compound; case; functional; remark; result
reaction MoCp2* → Mo(Cp)* + (Cp)* on Mo(321); -; harmonic transition-state theory on r2SCAN+rVV10//rev-vdW-DF2; "the same calculation in rev-vdW-DF2 missed its lab check on barriers; an adsorbate's ring lies on the surface, and has nearly left its metal; the barrier may be too low, as DFT didn't follow the whole path"; "base-10 logarithm of the forward reaction rate constant in s⁻¹ at 200 °C 10.4; base-10 logarithm of the forward reaction rate constant in s⁻¹ at 300 °C 10.8; base-10 logarithm of the forward reaction rate constant in s⁻¹ at 400 °C 11.2"
reaction Rh(C2H4)2(Cp)* + H* → Rh(C2H4)2* + CpH* on Rh(211) precovered with 11.2 H per nm²; slab area 1.78 × 10⁻¹⁴ cm² per cell; harmonic transition-state theory on r2SCAN+rVV10//rev-vdW-DF2; "the same calculation in rev-vdW-DF2 missed its lab check on clean surfaces' barriers; an adsorbate's ring lies on the surface, and has nearly left its metal; an adsorbed state may be short-lived; only an estimate, as no saddle converged; the slab's lower magnetic state isn't used; may be too fast, as any rise to the separated fragments isn't counted"; "200 °C forward rate constant per site at unit coverages, log10(k/s⁻¹) 6.4; 300 °C forward rate constant per site at unit coverages, log10(k/s⁻¹) 7.7; 400 °C forward rate constant per site at unit coverages, log10(k/s⁻¹) 8.6"
the reaction CH2C(O)CHC(CH)O* → CHC(O)CHC(CH)O* + H* on Ir(100); -; harmonic transition-state theory on rev-vdW-DF2; this method missed its lab check on barriers; "base-10 logarithm of the forward reaction rate constant in s⁻¹ at 200 °C 8.4; base-10 logarithm of the forward reaction rate constant in s⁻¹ at 300 °C 9.2; base-10 logarithm of the forward reaction rate constant in s⁻¹ at 400 °C 9.8; log10 kb (s⁻¹ per site, unit coverages) at 300 °C 6.8"
reaction Ru(cymene)(tmm)* → Ru(CH2C(CH)CH2)(cymene)* + H* on Ru(0001) precovered with 7.5 CO per nm²; 1.59 nm² cell, cymene: p-cymene, tmm: trimethylenemethane; harmonic transition-state theory on rev-vdW-DF2; "this method missed its lab check on clean surfaces' barriers; a lower path may have been missed; may be too fast, as any rise to the separated fragments isn't counted"; "base-10 logarithm of the forward reaction rate constant in s⁻¹ at 200 °C 10.7; base-10 logarithm of the forward reaction rate constant in s⁻¹ at 300 °C 11.1; base-10 logarithm of the forward reaction rate constant in s⁻¹ at 400 °C 11.4"